[BEEF-vdW] Ag2WS4 (No. 121) (remark: doubtful: it relaxed to a cell whose proportions differ from the given one's by over 8%): ΔEf = -0.36 eV per atom
[HSE06] Ca2Ir2AlSi (P4mm) (remark: doubtful: it includes the strain energy of another functional's geometry): ΔEf = -0.83 eV per atom
[r2SCAN] Ag2GeS2Te (Cmc21): ΔEf = -0.23 eV per atom
[N12] SrSb3 (No. 12): ΔEf = -0.35 eV per atom
[HSE06] Ru5Al3 (No. 187) (remark: doubtful: it includes the strain energy of another functional's geometry): ΔEf = -0.07 eV per atom
[r2SCAN] ordered In0.8Ga0.2P (No. 160): ΔEf = -0.38 eV per atom
[PBEsol] VTaRh6 (No. 123): ΔEf = -0.50 eV per atom
[HSE06] Nb4N2PAs (No. 187): ΔEf = -0.91 eV per atom
[HSE06] AgNiSn (No. 129) (remark: doubtful: it includes the strain energy of another functional's geometry): ΔEf = -0.01 eV per atom
[r2SCAN+SOC] ZrV2Al2 (No. 127): ΔEf = -0.17 eV per atom
[r2SCAN] Zr2W3N5 (P-6m2): ΔEf = -0.85 eV per atom
[LAK] LaLuV2O8 (I-4m2) (remark: doubtful: it includes the strain energy of another functional's geometry): ΔEf = -3.32 eV per atom
[PBEsol] Sr2MgTeO6 (No. 12): ΔEf = -2.39 eV per atom
[SG4] ordered MgS0.5Se0.5 (No. 122) (remark: doubtful: it includes the strain energy of another functional's geometry): ΔEf = -1.22 eV per atom
[SCAN] ScRhSi (No. 189) (remark: doubtful: it includes the strain energy of another functional's geometry): ΔEf = -1.17 eV per atom
[MS0] Hf5Ta3V4 (No. 107): ΔEf = 0.12 eV per atom
[PBEsol] ordered In0.5Al0.5Se (No. 15): ΔEf = -0.64 eV per atom
[SevenNet-0 (machine-learned potential)] Rb4Ta3NbO12 (No. 229): ΔEf = -2.54 eV per atom
[r2SCAN] LaNi4Zn (Cmmm): ΔEf = -0.30 eV per atom
[HSE06] SrPdCuGe2 (No. 119): ΔEf = -0.57 eV per atom
[HSE06] tetragonal LaVO4 (No. 141) (remark: doubtful: it includes the strain energy of another functional's geometry): ΔEf = -3.16 eV per atom
[r2SCAN+rVV10+SOC] Rb2HfCl4Br2 (No. 139) (remark: doubtful: it includes the strain energy of another functional's geometry): ΔEf = -2.26 eV per atom
[LDA] CdZn2S3 (No. 186): ΔEf = -0.82 eV per atom
[MACE-MPA-0 (machine-learned potential)] Cu2TiAs2 (No. 164): ΔEf = -0.31 eV per atom
[MS0] CoPtSi4 (No. 166): ΔEf = -0.32 eV per atom
[rev-vdW-DF2] LiMgPtP (No. 216): ΔEf = -0.57 eV per atom
[HSE06] ScZrAl4 (No. 216): ΔEf = -0.57 eV per atom
[PET-MAD-S 1.6 (machine-learned potential)] NaRhS2 (No. 166): ΔEf = -0.97 eV per atom
[LAK] Pb5Se4Te (R-3m) (remark: doubtful: it includes the strain energy of another functional's geometry): ΔEf = -0.65 eV per atom
[OFR2] BaMgAs2 (No. 187): ΔEf = -0.80 eV per atom
[r2SCAN] ordered GaP0.25As0.75 (No. 156): ΔEf = -0.46 eV per atom
[SevenNet-l3i5 (machine-learned potential)] FeRu2Co3Ga6 (No. 12): ΔEf = -0.27 eV per atom